Computed values

rev-vdW-DF2 gives SiHI<sub>3</sub>(a) → SiI<sub>3</sub>(a) + H(a) on CoSi<sub>2</sub>(110)-Co/Si (remark: it probably has a faster way to split; the saddle is mainly another motion than the bond's breaking) a r(Si···H) of the scissile bond in the transition structure of 1.55 Å, a ν‡ (magnitude of the imaginary frequency, fixed slab) of 22 cm-1, a net charge on the adsorbate at the saddle point (Bader partitioning) of -0.03 e and a ZPE correction to the forward barrier of -0.03 eV.
rev-vdW-DF2 gives SiH<sub>2</sub>Cl<sub>2</sub>* → SiHCl<sub>2</sub>* + H* over Si-terminated TaSi<sub>2</sub>(10-12) in the presence of 7.9 CH<sub>3</sub>O per nm² (lateral cell area: 1.53 nm²) (remark: the layer has a lower arrangement that the search missed; the surface itself rearranges; counts from the reactant's rearranged layer; the top may be too high, as its layer is in a higher form than the reactant's; the search may have missed a lower arrangement of the layer; may include a further rebuilding of the surface; the barrier may be too low, as DFT didn't follow the whole path) a r(Si···H) of the scissile bond in the transition structure of 2.13 Å, a ν‡ (magnitude of the imaginary frequency, fixed slab) of 342 cm-1, a net charge on the adsorbate at the saddle point (Bader partitioning) of -0.98 e and a ZPE correction to the forward barrier of -0.09 eV.
rev-vdW-DF2 gives the surface step SiHCl<sub>3</sub>* → SiCl<sub>3</sub>* + H* on the Ni termination of δ-Ni<sub>2</sub>Si(100) (cell axes b < a < c) covered beforehand with 5.7 CO per nm² (lateral cell area: 1.05 nm²) (remark: the layer rearranges into a higher form than its reference, and a lower one may exist) a r(Si···H) of the scissile bond in the transition structure of 2.20 Å, a ν‡ (magnitude of the imaginary frequency, fixed slab) of 335 cm-1, a net charge on the adsorbate at the saddle point (Bader partitioning) of -0.12 e and a ZPE correction to the forward barrier of -0.06 eV.
rev-vdW-DF2 predicts that the reaction SiH3CH3* → SiH2CH3* + H* on Si-terminated Mo3Si(110) precovered with 7.4 Br per nm² (1.35 nm² cell) (remark: the layer rearranges into a higher form than its reference, and a lower one may exist) has a r(Si···H) of the scissile bond in the transition structure of 2.35 Å, a ν‡ (magnitude of the imaginary frequency, fixed slab) of 526 cm-1, a net charge on the adsorbate at the saddle point (Bader partitioning) of -0.27 e and a ZPE correction to the forward barrier of -0.05 eV.